[HSE06] ytterbium disilicate (Yb2Si2O7), thin film exposing the (110) face, about 11 Å thick, with Se for the outermost O (remark: 4f levels left out): electron affinity = 2.72 eV
[GGA-PBEsol] orthorhombic La2OSe2 (100) surface (Cmc2_1, No. 36), 4.2 Å film: electron affinity = 3.13 eV
[r²SCAN+rVV10] K2BC3N3 (Fdd2), (010) surface, 10.0 Å film: electron affinity = 1.26 eV
[GGA-PBEsol] AgBS2, (001) film, about 9 Å thick (on the ordered crystal's own axes), with O for the outermost S: electron affinity = 4.40 eV
[HSE06] trigonal K3Cl2I (11-20) surface (P-3m1, No. 164), 11.4 Å film: electron affinity = 1.38 eV
[HSE12s] K2VCl3F (Immm), (010) surface, 9.8 Å film (remark: not the ground state): electron affinity = 1.30 eV
[GGA-PBEsol] AlBiO4 (Cmmm), (100) surface, 6.5 Å film: electron affinity = 7.14 eV
[HSE03] hexagonal CsSnBi intermetallic (P6_3mc, No. 186), (10-10) slab, 4.0 Å film: electron affinity = 3.44 eV